First-principles data

At the PBE level, CaF2-type Ga2Pt (under biaxial strain of +1.6% in the (001) plane) shows a volumetric mass density of 10.15 g/cm³, a nearest-neighbor distance averaged over all atoms of 2.610 Å, a shortest Pt–neighbor distance in the first coordination shell of 2.610 Å, a distance from platinum to the furthest atom in its first coordination sphere of 2.610 Å and a strain along the (001) plane normal of -2.284 %.
According to PBE, AgGeN in P63mc has a volumetric mass density of 7.351 g/cm³, a nearest-neighbor distance averaged over all atoms of 2.251 Å, an a-axis lattice constant of 3.028 Å, a unit-cell parameter c of 11.07 Å and a ⟨d⟩ from the Ge site to its 3 NNs of 1.939 Å.
According to PBE, Ti3V3Tl2C2 in P-4m2 has a volumetric mass density of 8.360 g/cm³, a nearest-neighbor distance averaged over all atoms of 2.244 Å, an a-axis lattice constant of 4.178 Å, a unit-cell parameter c of 8.297 Å and a ⟨d⟩ from the Ti site to its 2 NNs of 2.096 Å.
According to PBE, FeNi in Pm-3m has a volumetric mass density of 8.202 g/cm³, a nearest-neighbor distance averaged over all atoms of 2.470 Å, an a-axis lattice constant of 2.852 Å and a ⟨d⟩ from the Ni site to its 8 NNs of 2.470 Å. Experimentally, FeNi (tetrataenite, P4/mmm) has a density of 8.275 g/cm³ (calculated from cell).